First-principles data

Within r2SCAN, tetragonal La2Ni3ZnP4 (space group P-4m2, #115) is found to have an electric field gradient (EFG) Vzz at lanthanum nuclei of -2.10 ×10²¹ V/m², a La-site field-gradient asymmetry parameter of 0.00, a La NQCC (absolute value) of 10.5 MHz, a max. NQR freq. (La) of 2.25 MHz, an electric field gradient (EFG) Vzz at zinc nuclei of -0.43 ×10²¹ V/m² and a Zn-site field-gradient asymmetry parameter of 0.00.
Within r2SCAN, trigonal TaNiP8 (space group P-31c, #163) is found to have an electric field gradient (EFG) Vzz at tantalum nuclei of 4.10 ×10²¹ V/m², a Ta-site field-gradient asymmetry parameter of 0.00, a Ta NQCC (absolute value) of 314 MHz, a max. NQR freq. (Ta) of 67.4 MHz, an electric field gradient (EFG) Vzz at nickel nuclei of 0.21 ×10²¹ V/m² and a Ni-site field-gradient asymmetry parameter of 0.00.
Within r2SCAN, orthorhombic MgCo6Zn6 (space group Immm, #71) is found to have an electric field gradient (EFG) Vzz at magnesium nuclei of -0.29 ×10²¹ V/m², a Mg-site field-gradient asymmetry parameter of 0.28, a Mg NQCC (absolute value) of 1.38 MHz and a max. NQR freq. (Mg) of 0.409 MHz.
hexagonal LaCuAs (space group P6_3/mmc, #194) was studied in r2SCAN, where its electric field gradient (EFG) Vzz at lanthanum nuclei equals -0.67 ×10²¹ V/m², its La-site field-gradient asymmetry parameter equals 0.00, its La NQCC (absolute value) equals 3.35 MHz, its max. NQR freq. (La) equals 0.718 MHz, its electric field gradient (EFG) Vzz at copper nuclei equals 3.39 ×10²¹ V/m² and its Cu-site field-gradient asymmetry parameter equals 0.00.
orthorhombic In2WO6 (space group Pnnm, #58) was studied in r2SCAN, where its electric field gradient (EFG) Vzz at indium nuclei equals -4.35 ×10²¹ V/m², its In-site field-gradient asymmetry parameter equals 0.38, its In NQCC (absolute value) equals 81.1 MHz, its max. NQR freq. (In) equals 13.4 MHz, its electric field gradient (EFG) Vzz at tungsten nuclei equals -25.4 ×10²¹ V/m² and its W-site field-gradient asymmetry parameter equals 0.31.
TlNiVBr6 (space group C2) was studied in r2SCAN+U+rVV10, where its electric field gradient (EFG) Vzz at thallium nuclei equals -6.52 ×10²¹ V/m², its Tl-site field-gradient asymmetry parameter equals 0.19, its electric field gradient (EFG) Vzz at nickel nuclei equals 1.04 ×10²¹ V/m², its Ni-site field-gradient asymmetry parameter equals 0.31, its Ni NQCC (absolute value) equals 4.07 MHz and its max. NQR freq. (Ni) equals 2.07 MHz.
Within r2SCAN, tetragonal ScMg4Pt5 (space group P4/mmm, #123) is found to have an electric field gradient (EFG) Vzz at scandium nuclei of 1.51 ×10²¹ V/m², a Sc-site field-gradient asymmetry parameter of 0.00, a Sc NQCC (absolute value) of 8.02 MHz and a max. NQR freq. (Sc) of 1.72 MHz.
La2NiRhSn4 (space group Amm2) was studied in r2SCAN, where its electric field gradient (EFG) Vzz at nickel nuclei equals -1.42 ×10²¹ V/m², its Ni-site field-gradient asymmetry parameter equals 0.07, its Ni NQCC (absolute value) equals 5.56 MHz, its max. NQR freq. (Ni) equals 2.78 MHz, its electric field gradient (EFG) Vzz at rhodium nuclei equals -0.94 ×10²¹ V/m² and its Rh-site field-gradient asymmetry parameter equals 0.06.